crystal & space group & case & theory & sum of Hf atomic spin populations [electrons] & sum of Ni atomic spin populations [electrons] & sum of O atomic spin populations [electrons] \\
\hline
monoclinic HfO2 & P21/c & interstitial Ni, charge +3, spin 1/2, about C1 symmetry & PBEsol on HSE06 geometries & 0.00 & 0.64 & 0.36 \\